We ran SCAN+rVV10 on Au2CuSc3Zn3 [No. 189] and found that its computed band gap is 0.00 eV.

We ran HSEsol on a 2D slab of NbS2 (niobium disulfide) [No. 187] (3-layer slab) and found that its density of states within about 0.2 eV of the Fermi level is 0.742 states/eV per atom.

We ran r2SCAN+SOC on BaIr2 [No. 212] and found that its density of states within about 0.4 eV of the Fermi level is 0.576 states/eV per atom.

When a nickel substitutional on silicon (NiSi) (site 3 of 3) in La2Pt3RhSi4 [No. 115] (x_Ni = 25%) is calculated with vdW-DF3-opt1 (remark: doubtful: the average over energy may be far from the value at the Fermi level itself, and can even change the other way), the density of states within about 0.4 eV of the Fermi level is 0.580 states/eV per atom.

We ran HSE06 hybrid DFT on the La2N4W (001) surface [No. 70] (slab thickness = 6.6 Å) and found that its ionization energy is 5.48 eV.

When HfSeTe2 [No. 6] is calculated with r2SCAN+D3(BJ), the formation energy is -0.86 eV/atom.

When Ag2S3Sc2Se5Ti2 [No. 8] is calculated with B1WC (remark: doubtful: it includes the strain energy of another functional's geometry), the energy of mixing from ScAgTiS4 and ScAgTiSe4 in the Imma structure is 11.41 meV/atom.

We ran DFT (PBEsol) on the MnPdS2 (10-10) surface [No. 166] (slab thickness = 3.6 Å) and found that its net magnetic moment is 0.53 μB/atom.

We ran PET-MAD-S 1.6 (machine-learned potential) on a silicon substitutional on germanium (SiGe) in Ge4TaZr5 [No. 83] (on 1 of 12 sublattice sites) and found that its substitution energy is -0.16 eV.

We ran r2SCAN+SOC on the Au3Cu2Zn3 (10-10) surface [No. 189] (slab thickness = 12.1 Å) and found that its density of states within about 0.2 eV of the Fermi level is 0.311 states/eV per atom.

We ran DFT (PBEsol) on the CrFrK2O4 (100) surface [No. 121] (slab thickness = 12.7 Å) and found that its density of states within about 0.2 eV of the Fermi level is 0.627 states/eV per atom, its spin polarisation near the Fermi level is 99.97 % and its largest spin moment on one atom is 0.850 μB.

We ran DFT (PBEsol) on a neutral vacancy on the tellurium sublattice (VTe) in HgSeTe2Zn2 [No. 119] (30-atom simulation cell, with respect to the elemental phases) (remark: doubtful) and found that its formation energy is 1.40 eV.